{"formula": "cubic AsRhTe", "sg": "No. 198", "xc": "r2SCAN", "mean phonon frequency (Rh) [cm-1]": 186, "mean phonon frequency (As) [cm-1]": 195, "mean phonon frequency (Te) [cm-1]": 155}
{"formula": "Sr3(BO3)As", "sg": "P63/mmc", "xc": "r2SCAN", "rms displacement along one axis at 298 K (Sr) [Å]": 0.090, "rms displacement along one axis at 298 K (B) [Å]": 0.078, "rms displacement along one axis at 298 K (As) [Å]": 0.095, "rms displacement along one axis at 298 K (O) [Å]": 0.093}
{"formula": "triclinic Al2Mn3Si3", "sg": "No. 2", "xc": "r2SCAN", "highest phonon frequency [cm-1]": 498, "mean phonon frequency [cm-1]": 273, "Debye temperature of the mean phonon frequency [K]": 523, "widest phonon gap [cm-1]": 0, "zero point energy [meV/atom]": 50.7, "isochoric specific heat at 298 K [J/(g K)]": 0.564}
{"formula": "Ba2NiUO6", "sg": "Fm-3m", "case": "at 600 K", "xc": "r²SCAN+U", "median free path (heat carriers) [nm]": 3.8, "median speed (heat carriers) [km/s]": 2.6, "median lifetime (heat carriers) [ps]": 2.0}
{"formula": "orthorhombic FHoSe", "sg": "No. 62", "xc": "r2SCAN", "mean phonon frequency (Ho) [cm-1]": 117, "mean phonon frequency (Se) [cm-1]": 141, "mean phonon frequency (F) [cm-1]": 288}
{"formula": "TaVO4", "sg": "C2/m", "case": "at 600 K", "xc": "r²SCAN+U", "median free path (heat carriers) [nm]": 26, "median speed (heat carriers) [km/s]": 3.0, "median lifetime (heat carriers) [ps]": 7.3}
{"formula": "tetragonal N5Sc4Ti", "sg": "No. 139", "xc": "r2SCAN", "highest phonon energy [meV]": 84}
{"formula": "monoclinic Au3F8", "sg": "No. 14", "xc": "r²SCAN+rVV10 and HSE06", "static dielectric constant": 5}